DFT results

Compound; Symmetry; System; Theory; Remark; Surface energy [J/m^2]
intermetallic RuNiAl; Cmcm; (001) face, 9.4-Å-thick slab; LDA; doubtful: it includes the strain energy of another functional's geometry; 2.43
Ag2Al7; P-31m; (11-20) surface, 7.6 Å film; PBEsol; -; 1.03
intermetallic TiRh2; Cmmm; (100) face, 7.6-Å-thick slab; HSE06; doubtful: it includes the strain energy of another functional's geometry; 2.56
LaLu2AlO6 (lanthanum lutetium aluminum oxide); Pmn21; (010) face, 11.1-Å-thick slab; r²SCAN; -; 0.87
RuAl12; Im-3; (001) surface, 7.5 Å film; r2SCAN+rVV10; -; 1.32
intermetallic YbHg; Pm-3m; (110) face, 15.6-Å-thick slab; HISS; doubtful: it includes the strain energy of another functional's geometry; 0.71
intermetallic Sc2Cu2In; P4/mbm; (101) face, 12.3-Å-thick slab; HISS; doubtful: it includes the strain energy of another functional's geometry; 1.49
Mg3HfTi2N6 (magnesium hafnium titanium nitride); C2/m; (010) face, 9.2-Å-thick slab; PBEsol; -; 2.43